amorphous Se-In (11 at.% In, balance Se) by r²SCAN with HSE06's shift (remark: a learned potential made the glass) → refractive index at 1550 nm 2.799
amorphous Te-Ge-Se (23 at.% Ge and 17 at.% Se, balance Te) by r²SCAN with HSE06's shift (remark: a learned potential made the glass) → refractive index at 1550 nm 3.881
amorphous Se-Te-Ge (28 at.% Te and 27 at.% Ge, balance Se) by r²SCAN with HSE06's shift (remark: a learned potential made the glass) → refractive index at 1550 nm 2.887
amorphous Te-Ge-As (27 at.% Ge and 18 at.% As, balance Te) by r²SCAN with HSE06's shift (remark: a learned potential made the glass) → refractive index at 1550 nm 4.289
amorphous Te-Si-Sn (34 at.% Si and 7 at.% Sn, balance Te) by r²SCAN with HSE06's shift (remark: a learned potential made the glass) → refractive index at 1550 nm 3.197
amorphous Ge-Te-As-Sb (31 at.% Te, 17 at.% As and 10 at.% Sb, balance Ge) by r²SCAN with HSE06's shift (remark: a learned potential made the glass) → refractive index at 1550 nm 5.020
amorphous Te-Ag-Sb (11 at.% Ag and 9 at.% Sb, balance Te) by r²SCAN with HSE06's shift (remark: a learned potential made the glass) → refractive index at 1550 nm 5.285
amorphous Se-Ge (41 at.% Ge, balance Se) by r²SCAN with HSE06's shift (remark: a learned potential made the glass) → refractive index at 1550 nm 2.873
amorphous Ge-Se-Te-Sb (27 at.% Se, 18 at.% Te and 5 at.% Sb, balance Ge) by r²SCAN with HSE06's shift (remark: a learned potential made the glass) → refractive index at 1550 nm 4.229
amorphous As18P9Se52Te21 by r²SCAN with HSE06's shift (remark: a learned potential made the glass) → refractive index at 1550 nm 3.173
amorphous Se-Sb-Ga-S (24 at.% Sb, 19 at.% Ga and 7 at.% S, balance Se) by r²SCAN with HSE06's shift (remark: a learned potential made the glass) → refractive index at 1550 nm 3.092
amorphous Te-S-Ge (35 at.% S and 13 at.% Ge, balance Te) by r²SCAN with HSE06's shift (remark: a learned potential made the glass) → refractive index at 1550 nm 3.472